Computed values

AgCd2GaO4(100) slab (space group I-42m), 7.7 Å film by DFT-PBEsol -> calculated VBM–CBM gap 0.63 eV
BaV2O6 (barium metavanadate) (space group C222), P_O (site 1 of 5), 1 in 18 by DFT-PBEsol -> a-axis length 8.811 Å, lattice parameter b 13.12 Å, lattice parameter c 7.901 Å, average of the 2 shortest interatomic distances from the doping site 2.251 Å, atomic volume change ΔΩ/Ω0 7.524 %